Simulation summary

Q: What does DD-PBE0 on HSE06 geometries give for a N-on-Al antisite (N_Al) in AlN (charge -2, spin 1, about Cs symmetry, nucleus: Al with 4 N at 1.86 to 1.92 Å, 2.89 Å from the atom with the most spin) (remark: the isotropic part lacks core polarization)?
A: The isotropic ²⁷Al hyperfine coupling a is 33.7 MHz and the axial ²⁷Al hyperfine coupling b (A∥ = a + 2b) is 3.56 MHz.

Task: estimate the r2SCAN on HSE06 geometries result for P replacing Al (P_Al) in α-Al2O3 (space group R-3c) (charge +1, spin 1/2, about C3 symmetry, nucleus: Al with 6 O at 1.82 to 2.11 Å, 3.42 Å from the atom with the most spin, mean of 3 alike) (remark: this charge is never the stable one; the isotropic part lacks core polarization).
Answer: isotropic ²⁷Al hyperfine coupling a 5.84 MHz and axial ²⁷Al hyperfine coupling b (A∥ = a + 2b) 0.77 MHz